PbSi3Ge4 [P-4m2], neutral Si-on-Ge antisite (Si_Ge) (next to 2 Pb and 2 Si), 32-atom supercell, referenced to the pure elements / revPBE (remark: doubtful: it includes the strain energy of another functional's geometry) / formation energy: 0.00 eV